Computed values

orthorhombic Cr3C2(001) deposited on cubic CeO2(110) by r2SCAN+rVV10 (remark: this method failed a lab check: work of separation) -> work of separation 2.76 J/m²
antiperovskite Na3OCl(100) deposited on trigonal CaCd2P2(0001) by r2SCAN+rVV10 -> work of separation 0.81 J/m², shortest distance across 2.29 Å, interface dipole -1.59 eV
Cu2O(111)/Ag(111) interface by r2SCAN+rVV10 (remark: this method failed a lab check: a work of adhesion's change between two substrates) -> work of separation 1.59 J/m², work of adhesion (at most twice the metal's surface energy) 1.59 J/m², contact angle 73 degrees
tetragonal TeO2(110) deposited on tetragonal AgGaS2(101) by r2SCAN+rVV10 -> work of separation 0.58 J/m², shortest distance across 1.89 Å, interface dipole -0.96 eV
monoclinic Y2Si2O7(110) deposited on cubic AlAs(110) by r2SCAN+rVV10 -> work of separation 0.97 J/m², shortest distance across 1.75 Å, interface dipole -1.43 eV
P63/mmc LaSeF(10-10) on R-3m KNdS2(10-14) by r2SCAN+rVV10 -> work of separation 0.69 J/m², shortest distance across 2.29 Å, interface dipole 0.36 eV
fcc Th(111) deposited on trigonal HfS2(0001) by r2SCAN+rVV10 (remark: this method failed a lab check: work of separation) -> work of separation 2.00 J/m²
trigonal SrZn2P2(0001) deposited on rhombohedral RbTbS2(0001) by r2SCAN+rVV10 -> work of separation 0.26 J/m², shortest distance across 3.60 Å, interface dipole 1.75 eV
Fd-3m Si(100) on Cmce Bi2TeO6(010) by r2SCAN+rVV10 -> work of separation 3.67 J/m², shortest distance across 1.64 Å, interface dipole -1.41 eV
Fd-3m ZnAl2S4(110) on Fd-3m Ca2Nb2O7(110) by r2SCAN+rVV10 -> work of separation 0.81 J/m², shortest distance across 1.77 Å, interface dipole 1.54 eV
monoclinic Ta2Se3(10-1) deposited on tetragonal Ca4As2O(001) by r2SCAN+rVV10 (remark: this method failed a lab check: work of separation) -> work of separation 0.56 J/m²
fcc Ag(100) deposited on 4H SiC(10-10) by r2SCAN+rVV10 (remark: this method failed a lab check: work of separation) -> work of separation 2.11 J/m²
P-3m1 Sb2Te(0001) on P21/c Bi2O3(010) by r2SCAN+rVV10 (remark: this method failed a lab check: work of separation) -> work of separation 0.32 J/m²
tetragonal AgAlS2(101) deposited on tetragonal CuInS2(101), lattice match 2 by r2SCAN+rVV10 -> work of separation 0.61 J/m², shortest distance across 2.26 Å, interface dipole 0.19 eV
LiNbO3(11−20)/Ir(001) interface by r2SCAN+rVV10 (remark: this method failed a lab check: a work of adhesion's change between two substrates) -> work of separation 1.62 J/m², work of adhesion (at most twice the metal's surface energy) 1.62 J/m², contact angle 123 degrees
cubic CaSe(100) deposited on orthorhombic Ag2SO4(001) by r2SCAN+rVV10 -> work of separation 0.97 J/m², shortest distance across 2.28 Å, interface dipole -1.40 eV